Simulation summary

Crystal  Space group  Case  Theory  Remark  Formation energy E_f [eV]
ordered In0.5Ga0.5P0.5As0.5  No. 156  point defect Vac_In^{0} (next to 4 As), supercell size: 36 atoms, reference: pure elements  PET-OMat-S (machine-learned potential)  -  2.36
HfZr5N6  No. 10  point defect O_i^{0}, supercell size: 24 atoms, reference: pure elements  GGA-PBEsol  -  -0.15
ThCoSi3  No. 107  point defect Th_Co^{0}, supercell size: 25 atoms, reference: pure elements  r²SCAN+rVV10  -  7.45
Al3N2As  No. 44  point defect As_N^{0}, supercell size: 30 atoms, reference: pure elements  r²SCAN+SOC  doubtful: it includes the strain energy of another functional's geometry  2.87